1. the reaction Rh(C2H4)2(Cp)* → Rh(cyclo[CCHCHCHCH])(C2H4)2* + H* on Rh(111) precovered with 5.7 NH per nm², 1.57 nm² cell: harmonic transition-state theory on rev-vdW-DF2 (remark: this method missed its lab check on clean surfaces' barriers; may be too fast, as any rise to the separated fragments isn't counted) base-10 logarithm of the forward reaction rate constant in s⁻¹ at 200 °C 5.7, base-10 logarithm of the forward reaction rate constant in s⁻¹ at 300 °C 7.0, base-10 logarithm of the forward reaction rate constant in s⁻¹ at 400 °C 7.9
2. Langmuir–Hinshelwood step Ir(CH2CHCH2)* + H* → Ir* + CH3CHCH2* over Si-terminated IrSi(011) (b < a < c cell): harmonic transition-state theory on RPBE//rev-vdW-DF2 (remark: the saddle is only one stage's, and another may be higher; the barrier may be far too high, as the path may not begin at the reactant's lowest pose; DFT didn't follow the whole path) log10 of the forward rate constant in site⁻¹ s⁻¹ at 200 °C and unit coverages -5.2, log10 of the forward rate constant in site⁻¹ s⁻¹ at 300 °C and unit coverages -2.0, log10 of the forward rate constant in site⁻¹ s⁻¹ at 400 °C and unit coverages 0.3, log10 k_b (s⁻¹ per site, unit coverages) at 300 °C 8.3
3. reaction H2* + Cl* → HCl* + H* on Si/Ti-terminated C54-TiSi2(131) (axes a < b < c): harmonic transition-state theory on RPBE//rev-vdW-DF2 (remark: freeing the products takes more than this barrier; a reactant or product has no intact minimum) log10 of the forward rate constant in site⁻¹ s⁻¹ at 200 °C and unit coverages -4.4, log10 of the forward rate constant in site⁻¹ s⁻¹ at 300 °C and unit coverages -1.7, log10 of the forward rate constant in site⁻¹ s⁻¹ at 400 °C and unit coverages 0.3
4. the reaction CH2NH* → CHNH* + H* on Co/Si-terminated CoSi(100): harmonic transition-state theory on r2SCAN+rVV10//rev-vdW-DF2 (remark: the same calculation in rev-vdW-DF2 missed its lab check on barriers; the slab's lower magnetic state isn't used) base-10 logarithm of the forward reaction rate constant in s⁻¹ at 200 °C 5.8, base-10 logarithm of the forward reaction rate constant in s⁻¹ at 300 °C 7.1, base-10 logarithm of the forward reaction rate constant in s⁻¹ at 400 °C 8.1, log10 k_b (s⁻¹ per site, unit coverages) at 300 °C 10.8, log10 of the reaction probability per gas-surface collision at 300 °C 0.0
5. reaction CH2NCHC(CH2)O* + O* → CH2C(O)CHNCH* + OH* on the Cu(111) surface: harmonic transition-state theory on RPBE//rev-vdW-DF2 log10 of the forward rate constant in site⁻¹ s⁻¹ at 200 °C and unit coverages 2.7, log10 of the forward rate constant in site⁻¹ s⁻¹ at 300 °C and unit coverages 4.5, log10 of the forward rate constant in site⁻¹ s⁻¹ at 400 °C and unit coverages 5.8, log10 k_b (s⁻¹ per site, unit coverages) at 300 °C 4.8
6. reaction CH3CH(CH3)NCH(O)CHNCH(CH3)CH3* → iPr-dad* + O* on Ni(111), iPr-dad: 1,4-diisopropyl-1,4-diazabutadiene: harmonic transition-state theory on RPBE//rev-vdW-DF2 base-10 logarithm of the forward reaction rate constant in s⁻¹ at 200 °C 6.7, base-10 logarithm of the forward reaction rate constant in s⁻¹ at 300 °C 7.8, base-10 logarithm of the forward reaction rate constant in s⁻¹ at 400 °C 8.6, log10 k_b (s⁻¹ per site, unit coverages) at 300 °C -0.9
7. elementary step RuO4* → RuO3* + O* on O-covered Ru(10-15) with 8.9 preadsorbed O atoms per nm², 1.35 nm² cell: harmonic transition-state theory on optB88-vdW//rev-vdW-DF2 (remark: the same calculation in rev-vdW-DF2 missed its lab check on clean surfaces' barriers; the layer rearranges into a higher form than its reference, and a lower one may exist; the barrier may be too high, as the path starts above the reactants' lowest state; the search may have missed a lower arrangement of the layer; the saddle is mainly another motion than the bond's breaking; may be too fast, as any rise to the separated fragments isn't counted) base-10 logarithm of the forward reaction rate constant in s⁻¹ at 200 °C 5.9, base-10 logarithm of the forward reaction rate constant in s⁻¹ at 300 °C 7.2, base-10 logarithm of the forward reaction rate constant in s⁻¹ at 400 °C 8.1
8. reaction Cu(acac)2* → Cu(acac)* + acac* on Al-terminated θ-CuAl2(001) precovered with 15.9 Al per nm², 1.83 nm² cell, acac: acetylacetonate: harmonic transition-state theory on RPBE//rev-vdW-DF2 (remark: a bond is so stretched that an adsorbate may be little more than its pieces; an adsorbed state may be short-lived; it may split as it lands; the saddle is mainly another motion than the bond's breaking; may be too fast, as any rise to the separated fragments isn't counted) base-10 logarithm of the forward reaction rate constant in s⁻¹ at 200 °C 12.1, base-10 logarithm of the forward reaction rate constant in s⁻¹ at 300 °C 12.2, base-10 logarithm of the forward reaction rate constant in s⁻¹ at 400 °C 12.2
9. hydrogen abstraction from H2O* by acac*, yielding OH* and Hacac*, on Mo(321), Hacac: acetylacetone (enol), acac: acetylacetonate: harmonic transition-state theory on rev-vdW-DF2 (remark: this method missed its lab check on barriers) log10 of the forward rate constant in site⁻¹ s⁻¹ at 200 °C and unit coverages 8.5, log10 of the forward rate constant in site⁻¹ s⁻¹ at 300 °C and unit coverages 9.1, log10 of the forward rate constant in site⁻¹ s⁻¹ at 400 °C and unit coverages 9.5, log10 k_b (s⁻¹ per site, unit coverages) at 300 °C 5.7
10. CH3C(O)2CHC(CH3)O* → CH3C(CH)O* + CH3C(O)O* on Co(0001): harmonic transition-state theory on optB88-vdW//rev-vdW-DF2 (remark: the same calculation in rev-vdW-DF2 missed its lab check on barriers) base-10 logarithm of the forward reaction rate constant in s⁻¹ at 200 °C 9.4, base-10 logarithm of the forward reaction rate constant in s⁻¹ at 300 °C 10.1, base-10 logarithm of the forward reaction rate constant in s⁻¹ at 400 °C 10.6, log10 k_b (s⁻¹ per site, unit coverages) at 300 °C 1.6
11. AlCl_ads → Al_ads + Cl_ads on the (111) surface of iridium: harmonic transition-state theory on r2SCAN+rVV10//rev-vdW-DF2 (remark: the same calculation in rev-vdW-DF2 missed its lab check on barriers) base-10 logarithm of the forward reaction rate constant in s⁻¹ at 200 °C -2.1, base-10 logarithm of the forward reaction rate constant in s⁻¹ at 300 °C 0.4, base-10 logarithm of the forward reaction rate constant in s⁻¹ at 400 °C 2.2, log10 k_b (s⁻¹ per site, unit coverages) at 300 °C 9.8, log10 of the reaction probability per gas-surface collision at 300 °C 0.0
12. the reaction Al(CH3CH(CH2)CH3)2* → Al(CH3CH(CH2)CH3)* + CH3CH(CH2)CH3* on Al-terminated γ-TiAl(110): harmonic transition-state theory on rev-vdW-DF2 (remark: this method missed its lab check on barriers; no saddle, as the path falls straight to the products) base-10 logarithm of the forward reaction rate constant in s⁻¹ at 200 °C 12.6, base-10 logarithm of the forward reaction rate constant in s⁻¹ at 300 °C 12.5, base-10 logarithm of the forward reaction rate constant in s⁻¹ at 400 °C 12.5, log10 k_b (s⁻¹ per site, unit coverages) at 300 °C 11.1
13. dissociation of adsorbed Nb(CH3O) into adsorbed Nb and adsorbed CH3O on the Si-terminated NbSi2(10-12) surface: harmonic transition-state theory on RPBE//rev-vdW-DF2 (remark: the surface itself rearranges; a much lower path may exist; an earlier saddle may be higher) base-10 logarithm of the forward reaction rate constant in s⁻¹ at 200 °C -4.0, base-10 logarithm of the forward reaction rate constant in s⁻¹ at 300 °C -1.3, base-10 logarithm of the forward reaction rate constant in s⁻¹ at 400 °C 0.6, log10 k_b (s⁻¹ per site, unit coverages) at 300 °C 8.0
14. reaction Ti(CH3CH(CH3)O)3(CH3C(CH3)O)* → Ti(CH3CH(CH3)O)3* + CH3C(CH3)O* on Al-terminated Al3Ti(110): harmonic transition-state theory on optB88-vdW//rev-vdW-DF2 (remark: the same calculation in rev-vdW-DF2 missed its lab check on barriers) base-10 logarithm of the forward reaction rate constant in s⁻¹ at 200 °C 2.6, base-10 logarithm of the forward reaction rate constant in s⁻¹ at 300 °C 4.5, base-10 logarithm of the forward reaction rate constant in s⁻¹ at 400 °C 5.8, log10 k_b (s⁻¹ per site, unit coverages) at 300 °C 7.7
15. chlorine-transfer step Cp2ScCl* + Al(C2H5)2* → Cp2Sc* + Al(C2H5)2Cl* on Al3Sc(111) with Al/Sc termination: harmonic transition-state theory on optB88-vdW//rev-vdW-DF2 (remark: the same calculation in rev-vdW-DF2 missed its lab check on barriers; the path may rise further; only an estimate, as no saddle converged) log10 of the forward rate constant in site⁻¹ s⁻¹ at 200 °C and unit coverages 5.4, log10 of the forward rate constant in site⁻¹ s⁻¹ at 300 °C and unit coverages 6.4, log10 of the forward rate constant in site⁻¹ s⁻¹ at 400 °C and unit coverages 7.1, log10 k_b (s⁻¹ per site, unit coverages) at 300 °C 7.5
16. the reaction chain-C6* → 2 CCC* on Ni/Si-terminated NiSi(111), chain-C6: a chain of bare carbon atoms: harmonic transition-state theory on rev-vdW-DF2 (remark: this method missed its lab check on barriers; the surface itself rearranges; the barrier may be too low, as DFT didn't follow the whole path) base-10 logarithm of the forward reaction rate constant in s⁻¹ at 200 °C -2.7, base-10 logarithm of the forward reaction rate constant in s⁻¹ at 300 °C 0.2, base-10 logarithm of the forward reaction rate constant in s⁻¹ at 400 °C 2.2, log10 k_b (s⁻¹ per site, unit coverages) at 300 °C -6.1